{"formula": "shorted metal/ferroelectric/metal capacitor with a tetragonal PbTiO3 (001) film (space group P4mm) between a SrO-ended SrRuO3(001) bottom contact and a Pd(001) top contact", "case": "17-cation-plane film with TiO2 terminations, cubic-perovskite SrRuO3 and fcc Pd matched to the film in-plane lattice, sharp interfaces, single domain, P pointing toward the bottom interface, planes counted from the top", "xc": "r2SCAN+rVV10", "remark": "not checked against measurements", "out-of-plane polar cation–anion displacement in cation layer 13 [Å]": 0.25, "out-of-plane polar cation–anion displacement in cation layer 14 [Å]": 0.32, "out-of-plane polar cation–anion displacement in cation layer 15 [Å]": 0.24, "out-of-plane polar cation–anion displacement in cation layer 16 [Å]": 0.29, "out-of-plane polar cation–anion displacement in cation layer 17 [Å]": 0.19}
{"formula": "shorted metal/ferroelectric/metal capacitor with a tetragonal BaTiO3 (001) film (space group P4mm) between a SrO-ended SrRuO3(001) bottom contact and an Ir(001) top contact", "case": "17-cation-plane film with TiO2 terminations, cubic-perovskite SrRuO3 and fcc Ir matched to the film in-plane lattice, sharp interfaces, single domain, P pointing toward the bottom interface, planes counted from the top", "xc": "r2SCAN+rVV10", "remark": "not checked against measurements", "out-of-plane polar cation–anion displacement in cation layer 13 [Å]": 0.13, "out-of-plane polar cation–anion displacement in cation layer 14 [Å]": 0.11, "out-of-plane polar cation–anion displacement in cation layer 15 [Å]": 0.13, "out-of-plane polar cation–anion displacement in cation layer 16 [Å]": 0.12, "out-of-plane polar cation–anion displacement in cation layer 17 [Å]": 0.09}